Calculated properties

yttrium-doped wurtzite AlN (33.3% of cation sites) (unstressed single-domain crystal, disorder represented by a single Al$_{32}$Y$_{16}$N$_{48}$ quasirandom cell) was studied in hybrid DFT (HSE06) (remark: not checked against measurements), where its C$_{11}$ equals 259 GPa, its C$_{12}$ equals 132 GPa, its C$_{13}$ equals 122 GPa, its C$_{33}$ equals 224 GPa and its C$_{44}$ equals 79 GPa.
Within DFT (PBEsol), wurtzite AlN co-doped with Ca (16.7% of cation sites) and Zr (16.7% of cation sites) ((0001) film, -2% biaxial strain, one Al$_{32}$Ca$_{8}$Zr$_{8}$N$_{48}$ SQS, single-domain) (remark: not checked against measurements) is found to have a C$_{11}$ of 262 GPa, a C$_{12}$ of 136 GPa, a C$_{13}$ of 121 GPa, a C$_{33}$ of 242 GPa and a C$_{44}$ of 62 GPa.
Within r2SCAN+rVV10, polar orthorhombic Hf$_{0.5}$Zr$_{0.5}$O$_{2}$ with Te substituting for 12.5% of the cations (fully relaxed (zero stress), one Hf$_{14}$Zr$_{14}$Te$_{4}$O$_{64}$ SQS realization, single ferroelectric domain, Voigt axes 1 ∥ long lattice vector and 3 ∥ P counted from fluorite) (remark: not checked against measurements) is found to have a C$_{11}$ of 357 GPa, a C$_{22}$ of 349 GPa, a C$_{33}$ of 352 GPa, a C$_{23}$ of 123 GPa, a C$_{13}$ of 114 GPa and a C$_{12}$ of 154 GPa.
wurtzite GaN co-doped with Sr (4.17% of cation sites) and Zr (4.17% of cation sites) (unstressed single-domain crystal, disorder represented by a single Ga$_{44}$Sr$_{2}$Zr$_{2}$N$_{48}$ quasirandom cell) was studied in r2SCAN+rVV10 (remark: not checked against measurements), where its C$_{11}$ equals 320 GPa, its C$_{12}$ equals 135 GPa, its C$_{13}$ equals 105 GPa, its C$_{33}$ equals 337 GPa and its C$_{44}$ equals 84 GPa.
wurtzite GaN with Mg on 12.5% of the cation sites and Zr on 12.5% of the cation sites (stress-free, one quasi-random Ga36Mg6Zr6N48 cell, single domain) was studied in hybrid DFT (HSE06) (remark: not checked against measurements), where its C$_{11}$ equals 304 GPa, its C$_{12}$ equals 133 GPa, its C$_{13}$ equals 109 GPa, its C$_{33}$ equals 266 GPa and its C$_{44}$ equals 85 GPa.
Within DFT (PBEsol), wurtzite Al$_{0.75}$Sc$_{0.25}$N with 8.33% Si on the cation sublattice and 8.33% C on the anion sublattice (unstressed single-domain crystal, disorder represented by a single Al$_{32}$Sc$_{12}$Si$_{4}$C$_{4}$N$_{44}$ quasirandom cell) (remark: not checked against measurements) is found to have a C$_{11}$ of 316 GPa, a C$_{12}$ of 150 GPa, a C$_{13}$ of 126 GPa, a C$_{33}$ of 220 GPa and a C$_{44}$ of 102 GPa.
Within DFT (r2SCAN), wurtzite AlN co-doped with Mg (25% of cation sites) and Zr (25% of cation sites) (unstressed single-domain crystal, disorder represented by a single Al$_{24}$Mg$_{12}$Zr$_{12}$N$_{48}$ quasirandom cell) (remark: not checked against measurements) is found to have a C$_{11}$ of 267 GPa, a C$_{12}$ of 134 GPa, a C$_{13}$ of 123 GPa, a C$_{33}$ of 166 GPa and a C$_{44}$ of 94 GPa.
Within DFT (LDA), scandium-doped wurtzite GaN (25% of cation sites) ((0001) film, +2% biaxial strain, one Ga$_{36}$Sc$_{12}$N$_{48}$ SQS, single-domain) (remark: not checked against measurements) is found to have a C$_{11}$ of 283 GPa, a C$_{12}$ of 127 GPa, a C$_{13}$ of 116 GPa, a C$_{33}$ of 225 GPa and a C$_{44}$ of 87 GPa.
Within hybrid DFT (HSE06), neodymium-doped wurtzite AlN (4.17% of cation sites) (unstressed single-domain crystal, disorder represented by a single Al$_{46}$Nd$_{2}$N$_{48}$ quasirandom cell) (remark: not checked against measurements) is found to have a C$_{11}$ of 374 GPa, a C$_{12}$ of 138 GPa, a C$_{13}$ of 111 GPa, a C$_{33}$ of 356 GPa and a C$_{44}$ of 111 GPa.
Within DFT (LDA), polar o-Hf$_{0.5}$Zr$_{0.5}$O$_{2}$ with 18.8% of the cations replaced by Bi and 4.69% of the O sites left vacant as compensation (fully relaxed (zero stress), one Hf$_{13}$Zr$_{13}$Bi$_{6}$O$_{61}$ SQS realization, single ferroelectric domain, Voigt axes 1 ∥ long lattice vector and 3 ∥ P counted from fluorite) (remark: not checked against measurements; the polar phase is strongly distorted) is found to have a C$_{11}$ of 337 GPa, a C$_{22}$ of 318 GPa, a C$_{33}$ of 330 GPa, a C$_{23}$ of 128 GPa, a C$_{13}$ of 117 GPa and a C$_{12}$ of 144 GPa.
Within DFT (r2SCAN), polar o-HfO$_{2}$ with 3.12% of the cations replaced by Ca and 1.56% of the O sites left vacant as compensation ((001) film, -3% biaxial strain, Hf$_{31}$CaO$_{63}$ SQS cell, single domain, axis 1 = long axis, axis 3 ∥ P (fluorite reference)) (remark: not checked against measurements) is found to have a C$_{11}$ of 472 GPa, a C$_{22}$ of 406 GPa, a C$_{33}$ of 444 GPa, a C$_{23}$ of 163 GPa, a C$_{13}$ of 151 GPa and a C$_{12}$ of 217 GPa.
polar orthorhombic (Pca21) HfO2 with Te on 6.25% of the cation sites (stress-free, one quasi-random Hf30Te2O64 cell, single domain, axis 1 the long one and 3 along the polarization as counted from fluorite) was studied in r2SCAN+rVV10 (remark: not checked against measurements), where its C$_{11}$ equals 389 GPa, its C$_{22}$ equals 393 GPa, its C$_{33}$ equals 387 GPa, its C$_{23}$ equals 130 GPa, its C$_{13}$ equals 118 GPa and its C$_{12}$ equals 155 GPa.
polar orthorhombic ZrO$_{2}$ with Ce substituting for 9.38% of the cations (fully relaxed (zero stress), one Zr$_{29}$Ce$_{3}$O$_{64}$ SQS realization, single ferroelectric domain, Voigt axes 1 ∥ long lattice vector and 3 ∥ P counted from fluorite) was studied in r2SCAN+rVV10 (remark: not checked against measurements), where its C$_{11}$ equals 356 GPa, its C$_{22}$ equals 379 GPa, its C$_{33}$ equals 368 GPa, its C$_{23}$ equals 131 GPa, its C$_{13}$ equals 114 GPa and its C$_{12}$ equals 144 GPa.
Within r2SCAN+rVV10, polar orthorhombic HfO$_{2}$ with Ti substituting for 6.25% of the cations ((001) film, +1% biaxial strain, Hf$_{30}$Ti$_{2}$O$_{64}$ SQS cell, single domain, axis 1 = long axis, axis 3 ∥ P (fluorite reference)) (remark: not checked against measurements) is found to have a C$_{11}$ of 285 GPa, a C$_{22}$ of 386 GPa, a C$_{33}$ of 377 GPa, a C$_{23}$ of 109 GPa, a C$_{13}$ of 68 GPa and a C$_{12}$ of 89 GPa.
Within DFT (LDA), polar o-HfO$_{2}$ with 6.25% of the cations replaced by Gd and 1.56% of the O sites left vacant as compensation ((111) film, +1% biaxial strain, Hf$_{30}$Gd$_{2}$O$_{63}$ SQS cell, single domain, axis 1 = long axis, axis 3 ∥ P (fluorite reference)) (remark: not checked against measurements) is found to have a C$_{11}$ of 378 GPa, a C$_{22}$ of 389 GPa, a C$_{33}$ of 382 GPa, a C$_{23}$ of 128 GPa, a C$_{13}$ of 119 GPa and a C$_{12}$ of 149 GPa.
polar o-HfO$_{2}$ with 6.25% of the cations replaced by Ba and 3.12% of the O sites left vacant as compensation (fully relaxed (zero stress), one Hf$_{30}$Ba$_{2}$O$_{62}$ SQS realization, single ferroelectric domain, Voigt axes 1 ∥ long lattice vector and 3 ∥ P counted from fluorite) was studied in DFT (LDA) (remark: not checked against measurements), where its C$_{11}$ equals 380 GPa, its C$_{22}$ equals 339 GPa, its C$_{33}$ equals 347 GPa, its C$_{23}$ equals 114 GPa, its C$_{13}$ equals 119 GPa and its C$_{12}$ equals 144 GPa.
gallium-doped wurtzite Al$_{0.83}$Sc$_{0.17}$N (33.3% of cation sites) (unstressed single-domain crystal, disorder represented by a single Al$_{24}$Ga$_{16}$Sc$_{8}$N$_{48}$ quasirandom cell) was studied in DFT (r2SCAN) (remark: not checked against measurements), where its C$_{11}$ equals 336 GPa, its C$_{12}$ equals 139 GPa, its C$_{13}$ equals 117 GPa, its C$_{33}$ equals 306 GPa and its C$_{44}$ equals 98 GPa.
Within DFT (r2SCAN), polar o-HfO$_{2}$ with 18.8% of the cations replaced by In and 4.69% of the O sites left vacant as compensation (fully relaxed (zero stress), one Hf$_{26}$In$_{6}$O$_{61}$ SQS realization, single ferroelectric domain, Voigt axes 1 ∥ long lattice vector and 3 ∥ P counted from fluorite) (remark: not checked against measurements; the polar phase is strongly distorted) is found to have a C$_{11}$ of 328 GPa, a C$_{22}$ of 376 GPa, a C$_{33}$ of 390 GPa, a C$_{23}$ of 131 GPa, a C$_{13}$ of 103 GPa and a C$_{12}$ of 125 GPa.
wurtzite AlN co-doped with Zn (4.17% of cation sites) and Si (4.17% of cation sites) (unstressed single-domain crystal, disorder represented by a single Al$_{44}$Zn$_{2}$Si$_{2}$N$_{48}$ quasirandom cell) was studied in r2SCAN+rVV10 (remark: not checked against measurements), where its C$_{11}$ equals 403 GPa, its C$_{12}$ equals 140 GPa, its C$_{13}$ equals 107 GPa, its C$_{33}$ equals 387 GPa and its C$_{44}$ equals 120 GPa.
wurtzite GaN co-doped with Mg (8.33% of cation sites) and Zr (8.33% of cation sites) (unstressed single-domain crystal, disorder represented by a single Ga$_{40}$Mg$_{4}$Zr$_{4}$N$_{48}$ quasirandom cell) was studied in DFT (r2SCAN) (remark: not checked against measurements), where its C$_{11}$ equals 318 GPa, its C$_{12}$ equals 131 GPa, its C$_{13}$ equals 103 GPa, its C$_{33}$ equals 319 GPa and its C$_{44}$ equals 85 GPa.
Within DFT (PBEsol), wurtzite AlN co-doped with Zn (12.5% of cation sites) and Zr (12.5% of cation sites) (unstressed single-domain crystal, disorder represented by a single Al$_{36}$Zn$_{6}$Zr$_{6}$N$_{48}$ quasirandom cell) (remark: not checked against measurements) is found to have a C$_{11}$ of 317 GPa, a C$_{12}$ of 143 GPa, a C$_{13}$ of 120 GPa, a C$_{33}$ of 251 GPa and a C$_{44}$ of 92 GPa.
Within DFT (PBEsol), yttrium- and cerium-doped Pca2_1 HfO$_{2}$ with the two dopants on 12.5% and 6.25% of the cation sites respectively and 3.12% of the O sites vacant for charge compensation (fully relaxed (zero stress), one Hf$_{26}$Y$_{4}$Ce$_{2}$O$_{62}$ SQS realization, single ferroelectric domain, Voigt axes 1 ∥ long lattice vector and 3 ∥ P counted from fluorite) (remark: not checked against measurements; the polar phase is strongly distorted) is found to have a C$_{11}$ of 349 GPa, a C$_{22}$ of 393 GPa, a C$_{33}$ of 384 GPa, a C$_{23}$ of 133 GPa, a C$_{13}$ of 113 GPa and a C$_{12}$ of 131 GPa.
wurtzite AlN with Mg on 4.17% of the cation sites and Zr on 4.17% of the cation sites (stress-free, one quasi-random Al44Mg2Zr2N48 cell, single domain) was studied in r2SCAN+rVV10 (remark: not checked against measurements), where its C$_{11}$ equals 379 GPa, its C$_{12}$ equals 141 GPa, its C$_{13}$ equals 114 GPa, its C$_{33}$ equals 341 GPa and its C$_{44}$ equals 115 GPa.
zinc-doped wurtzite BeO (50% of cation sites) (unstressed single-domain crystal, disorder represented by a single Be$_{24}$Zn$_{24}$O$_{48}$ quasirandom cell) was studied in DFT (PBEsol) (remark: not checked against measurements), where its C$_{11}$ equals 263 GPa, its C$_{12}$ equals 123 GPa, its C$_{13}$ equals 110 GPa, its C$_{33}$ equals 290 GPa and its C$_{44}$ equals 66 GPa.